Calculated properties

Q: What does LDA give for a sheet of TaSnS2Se2 (+0.8% biaxial strain in its plane)?
A: The mean distance to the nearest neighbour is 2.498 Å, the height between the outermost atoms is 3.030 Å, the shortest distance from S to its first shell of neighbours is 2.411 Å and the longest distance from S to its first shell of neighbours is 2.722 Å.